First-principles data

compound  symmetry  method  result  observed
Zr10Al6O  P-31m  DFT (r2SCAN)  G 48.9 GPa; Young modulus 127 GPa; Poisson's ratio ν 0.30; D_calc 5.49 g/cc; bulk modulus under hydrostatic loading 102 GPa; A_U 0.84  -
RbSrRu2O8  C2/m  DFT (r2SCAN)  magnetization M 0.25 μB/atom  -
TlSr2NdCu2O7  Pmm2  DFT (r2SCAN)  closest Cu–O contact distance 1.92 angstrom; closest Tl–O contact distance 2.10 angstrom; closest Nd–O contact distance 2.47 angstrom; closest Sr–O contact distance 2.51 angstrom  -
Sb3O6TeCl  Cm  r2SCAN+rVV10  hole effective mass along a direction 19° from [101] 0.87 mₑ; effective mass of holes in the b direction 0.95 mₑ; hole effective mass along a direction 13° from [10−1] 6.2 mₑ  -
CaZrO3  I4/mcm  DFT (r2SCAN)  D_calc 4.52 g/cc  CaZrO3 (perovskite type, Pnma): density 4.621 g/cm³ (X-ray cell volume)
MgZnGa  C2/m  DFT (r2SCAN)  G 22.1 GPa; Young modulus 59.6 GPa; Poisson's ratio ν 0.35; D_calc 5.05 g/cc; bulk modulus under hydrostatic loading 63.9 GPa; A_U 1.4  -
La2Ag3SnSe6  C2/m  r2SCAN+rVV10  formation energy -1.05 eV/atom  -
TaPd12Zn3  P4/mmm  DFT (r2SCAN)  DOS at E_F with SOC 0.81 per eV per atom  -
Ca3Au3Ga2  Cmcm  DFT (r2SCAN)  average Bader volume per Ca atom 14.6 Å3; average Bader volume per Au atom 32.5 Å3; average Bader volume per Ga atom 19.9 Å3  -
Ba4SrAg2  P21/m  DFT (r2SCAN)  plasma frequency ω_p 1.54 eV; root-mean-square Fermi velocity 2.21 ×10⁵ m/s; figure of merit ρ_0λ 49.9 ×10⁻¹⁶ Ω m²; minimum unscreened plasma frequency 1.18 eV; Drude plasma energy (maximum over directions) 1.86 eV; ρλ product along the best axis 33.8 ×10⁻¹⁶ Ω m²  -
ordered Ba0.5Sr0.5CuGe  P-3m1  DFT (r2SCAN)  average Bader volume per Ba atom 28.1 Å3; average Bader volume per Sr atom 19.9 Å3; average Bader volume per Cu atom 20.7 Å3; average Bader volume per Ge atom 29.2 Å3  -
Rb3Np3ZrS8  R-3m  r2SCAN+rVV10  magnitude of the Zr quadrupole coupling constant 3.94 MHz; highest zero-field quadrupole resonance frequency of the Zr nuclei 1.18 MHz  -